* F-terminated amorphous HfO2 (6.7 F nm⁻²), reaction F* + Hf(NMe2)4 → NMe2* + HfF(NMe2)3 (Hf(NMe2)4 = tetrakis(dimethylamido)hafnium), 1.19 nm² cell, gas at 10 Pa: transition-state theory on rev-vdW-DF2//r2SCAN+rVV10 (remark: not checked against measurements; one patch of a glass that a learned potential made; the slab has a lower form) kB T² d ln k_des/dT for the gaseous product at 250 °C 1.57 eV, decadic logarithm of the rate constant for release of the gaseous product from the surface in s⁻¹ at 250 °C 6.2